DFT results

When C28H30O2S2 in P-1 (under 2 GPa) is calculated with DFT (LDA), the hole conductivity effective mass (directional harmonic mean) is 1.855 m0.

When a two-dimensional (2D) nanosheet of SSeZr is calculated with DFT-r2SCAN, the calculated minimum direct band gap is 1.421 eV.